- (110) L21 Cu$_{2}$TiIn surface: r2SCAN vacuum work function 4.70 eV
- hexagonal ReB$_{2}$ in P6$_{3}$/mmc: r2SCAN theoretical band gap 0.00 eV
- MgS$_{2}$O$_{7}$ in P-1: r²SCAN+rVV10 ρ$_{calc}$ 2.55 g/cm³, decomposition energy ΔE$_{d}$ (compound minus competing phases) -62 meV per atom, cohesive energy 4.62 eV atom⁻¹
- (100) Zr$_{5}$Ge$_{4}$ surface in P4$_{1}$2$_{1}$2: r2SCAN surface energy 1.79 J/m2
- Sr$_{3}$Pd$_{3}$In in Cmcm: r2SCAN cell volume per atom 26.5 Å^3/atom
- ZrCuRbTe₃ in Cmcm: HSE06 theoretical smallest valence-to-conduction band separation at the same k-point 0.19 eV, theoretical SOC-corrected band gap 0.00 eV
- Ga3SiCN3 in Pmn21: r2SCAN conduction-band density of states effective mass 0.27 m_0, density of states effective mass of holes m$_{dh}$ 1.81 m_0, smallest vertical gap to the next band up among states near the conduction band edge 1.59 eV, minimum directional electron effective mass 0.27 m_0, effective electron mass m$_{n}$* in the direction of largest mass 0.30 m_0, energy of the lowest opposite-spin conduction state above the conduction band minimum 0.00 eV
- TlLaTiO$_{4}$ in P4/nmm: HSE06 theoretical smallest valence-to-conduction band separation at the same k-point 3.58 eV
- (10-2) AgPdO$_{2}$ surface in P2/m: r2SCAN *OOH adsorption energy ΔE from r2SCAN 3.32 eV
- La$_{2}$Sc$_{2}$O in P4/mmm: r²SCAN+rVV10 modulus of elasticity in shear 40 GPa, Young's modulus E 99 GPa
- (100) Cu$_{2}$ZrTe$_{3}$ surface in C2/m, slab: large: RPBE (remark: relaxed again to a volume 9% larger than its try's) H adsorption energy (RPBE) 1.03 eV
- (10-10) Fe$_{3}$AlSi$_{2}$ surface in P-3m1, spin-unpolarized: r2SCAN vacuum work function 4.67 eV
- ScHf$_{5}$N$_{4}$ in C2/m: PBEsol cell volume per atom 13.6 Å^3/atom
- TaIrZn in Cmcm: r2SCAN bulk modulus B$_{0}$ 226 GPa
- Pr2ErSi2 in P4/mbm, (110) surface: r2SCAN vacuum work function 2.79 eV
- Rb$_{3}$ReN$_{3}$ in P2$_{1}$/c: r2SCAN ρ$_{calc}$ 5.24 g/cm³, decomposition energy ΔE$_{d}$ (compound minus competing phases) -21 meV per atom, cohesive energy 3.88 eV atom⁻¹